adsorbed CH$_3$CH(CH$_3$)CH$_3$ on Al-terminated NiAl(100) | rev-vdW-DF2 | zero-point energy change on adsorption -0.02 eV | net Bader charge on the adsorbate -0.10 e | work function change on adsorption (one adsorbate per 1.0 nm²) -0.34 eV | highest harmonic wavenumber of the adsorbate 2992 cm-1
adsorbed CH$_3$C(CH$_2$)CH$_3$ on Al-terminated Ni$_2$Al$_3$(10-11) | rev-vdW-DF2 | zero-point energy change on adsorption -0.01 eV | net Bader charge on the adsorbate -1.36 e | work function change on adsorption (one adsorbate per 1.21 nm²) 0.15 eV | highest harmonic wavenumber of the adsorbate 2955 cm-1
C2H6 adsorbed on Al/Cu-terminated η2-CuAl(001) (axes b < c < a) | rev-vdW-DF2 | zero-point energy change on adsorption 0.01 eV | net Bader charge on the adsorbate -0.06 e | work function change on adsorption (one adsorbate per 1.23 nm²) -0.12 eV | highest harmonic wavenumber of the adsorbate 3007 cm-1
CH$_3$CH$_2$CH$_2$CH$_3$ adsorbed on Al/Cu-terminated θ-CuAl$_2$(101) | rev-vdW-DF2 | zero-point energy change on adsorption 0 eV | net Bader charge on the adsorbate -0.08 e | work function change on adsorption (one adsorbate per 1.41 nm²) -0.11 eV | highest harmonic wavenumber of the adsorbate 3002 cm-1